At the r2SCAN level, Pt<sub>2</sub>Zr<sub>2</sub>O (P4/mmm) shows a ΔH<sub>f</sub> of -1.28 eV atom⁻¹. At the PBEsol level, MgCd<sub>2</sub>Zn<sub>3</sub>Te<sub>6</sub> (P3m1) shows an average electron effective mass of 0.09 m_0. According to MVS, Mg5VO6 (C2/m) has a net magnetic moment μ of 0.25 μ_B/atom. At the PET-MAD-S 1.6 (machine-learned potential) level, AuTaF<sub>6</sub> (P4<sub>2</sub>/mcm) (remark: without LO-TO splitting) shows an ω<sub>max</sub>(Γ) of 709 cm-1. At the HSE06 level, Ca<sub>2</sub>YS<sub>3</sub> (P-3m1) (remark: without LO-TO splitting) shows an ω<sub>max</sub>(Γ) of 310 cm-1. According to HISS, Sc2ZrNiCu2Ga3 (Cm) has a density of states N(E) averaged over approximately E<sub>F</sub> ± 0.4 eV of 0.313 states/eV per atom. At the PBEsol level, Pt<sub>3</sub>Tl<sub>2</sub>SeS (R3m) shows a ΔH<sub>f</sub> of -0.23 eV atom⁻¹. According to r2SCAN, ordered Mg<sub>0.8</sub>Zn<sub>0.2</sub>S (R3m) (at the lattice parameters of Mg<sub>4</sub>ZnSe<sub>5</sub>) has a computed energy gap of 2.68 eV. According to HSE06, In<sub>2</sub>CS (I-42d) has a strong-absorption onset (α = 10 μm⁻¹) of 3.104 eV, a reflectivity R(λ = 589 nm) of 21.29 %, a RI at 589 nm of 2.704, a k (589 nm) of 0.143, a RI at 193 nm of 2.218 and a k (193 nm) of 2.163. At the HSE06 level, CdSiAs<sub>2</sub> (Amm2) shows a density of states N(E) averaged over approximately E<sub>F</sub> ± 0.4 eV of 0.174 states/eV per atom. At the HSE06 level, Mn3GeTe4 (I-42m) (on the lattice of Cu3GeTe4) shows a net magnetic moment μ of 1.77 μ_B/atom. According to PBEsol+SOC, Fe<sub>10</sub>Ga<sub>5</sub>Sn (Immm) has a net magnetic moment μ of 1.24 μ_B/atom. At the PBEsol level, ordered Mg<sub>0.5</sub>Zn<sub>0.5</sub>S<sub>0.5</sub>Se<sub>0.5</sub> (P6<sub>3</sub>mc) shows a cell volume per atom of 22.5 Å3/atom. According to PBEsol+D3, BSe (R-3m) (P = 1 GPa) has a harmonic mean of the directional hole effective masses of 0.529 m_0. At the r2SCAN level, Sc<sub>5</sub>IrIn<sub>4</sub> (P4/mmm) shows a density of states N(E) averaged over approximately E<sub>F</sub> ± 0.2 eV of 0.774 states/eV per atom. According to SevenNet-l3i5 (machine-learned potential), ScIr2Co (P4/mmm) has a ΔH<sub>f</sub> of -0.43 eV atom⁻¹.